Calculations on Na<sub>2</sub>NbI<sub>6</sub> [R-3] with r²SCAN+rVV10 yield an average Bader charge of Na of 0.86 e, an average Bader charge of Nb of 1.68 e and an average Bader charge of I of -0.57 e. With DFT-r2SCAN, we obtain for CaGeF [R-3m] an average Bader charge of Ca of 1.56 e, an average Bader charge of Ge of -0.67 e and an average Bader charge of F of -0.88 e. With r²SCAN+U, we obtain for CuMg<sub>30</sub>NiO<sub>32</sub> [P4/mmm] an average Bader charge of Cu of 1.18 e, an average Bader charge of Mg of 1.74 e, an average Bader charge of Ni of 1.25 e and an average Bader charge of O of -1.71 e. Calculations on KCm2F8 [C2/m] with DFT-r2SCAN yield an average Bader charge of K of 0.92 e, a Bader partial charge averaged over Cm sites of 2.55 e and an average Bader charge of F of -0.75 e. With DFT-r2SCAN, we obtain for NiPdTe2 [P-1] an average Bader charge of Ni of 0.06 e, an average Bader charge of Pd of -0.14 e and an average Bader charge of Te of 0.04 e. Calculations on NdFeSi2 [Cmcm] with DFT-r2SCAN yield an average Bader charge of Nd of 1.47 e, an average Bader charge of Fe of -0.12 e and an average Bader charge of Si of -0.68 e. With DFT-r2SCAN, we obtain for HfPd<sub>12</sub>Sn<sub>3</sub> [P4/mmm] an average Bader charge of Hf of 1.86 e, an average Bader charge of Pd of -0.37 e and an average Bader charge of Sn of 0.86 e. With DFT-r2SCAN, we obtain for NbCo<sub>4</sub>Ni [F-43m] an average Bader charge of Nb of 1.21 e, an average Bader charge of Co of -0.25 e and an average Bader charge of Ni of -0.22 e. Calculations on Ba2AgUO6 [C2/m] with DFT-r2SCAN yield an average Bader charge of Ag of 0.98 e, an average Bader charge of Ba of 1.61 e, an average Bader charge of U of 2.89 e and an average Bader charge of O of -1.18 e. Calculations on MnTeI [Pmmn] with r²SCAN+rVV10 yield an average Bader charge of Mn of 1.02 e, an average Bader charge of Te of -0.57 e and an average Bader charge of I of -0.46 e. With DFT-r2SCAN, we obtain for NiPt<sub>5</sub>Al<sub>2</sub> [Pbam] an average Bader charge of Ni of 0.30 e, an average Bader charge of Pt of -0.93 e and an average Bader charge of Al of 2.17 e. Calculations on Na<sub>3</sub>Li<sub>3</sub>V<sub>2</sub>F<sub>12</sub> [R-3c] with r²SCAN+U yield an average Bader charge of Na of 0.91 e, an average Bader charge of Li of 0.91 e, an average Bader charge of V of 2.12 e and an average Bader charge of F of -0.81 e. Calculations on YGeF<sub>7</sub> [P2<sub>1</sub>] with DFT-r2SCAN yield an average Bader charge of Y of 2.46 e, an average Bader charge of Ge of 2.84 e and an average Bader charge of F of -0.76 e. Calculations on K<sub>2</sub>NaPuF<sub>8</sub> [I4/mmm] with r²SCAN+U yield an average Bader charge of K of 0.90 e, an average Bader charge of Na of 0.92 e, an average Bader charge of Pu of 2.98 e and an average Bader charge of F of -0.71 e. Calculations on Nb<sub>5</sub>Sn [Cmmm] with DFT-r2SCAN yield an average Bader charge of Nb of 0.18 e and an average Bader charge of Sn of -0.89 e. Calculations on monoclinic Cr<sub>3</sub>Te<sub>4</sub> with r²SCAN+rVV10 yield an average Bader charge of Cr of 0.97 e and an average Bader charge of Te of -0.73 e.